Calculated properties

| Crystal | Symmetry | Case | Method | Theoretical energy band gap [eV] |
|---|---|---|---|---|
| Cd2Zn4S5Te | P3 | -4.5% biaxial strain in the (0001) plane | evGW0@r2SCAN | 2.8 |
| Ga7N5P2 | I-4m2 | - | LDA | 0.0 |
| Ti2LaBaS5 | P4/mmm | - | HSEsol | 0.0 |
| RuLaBa2O6 | R-3 | +1% uniaxial strain along [0001] | HSE06 | 2.2 |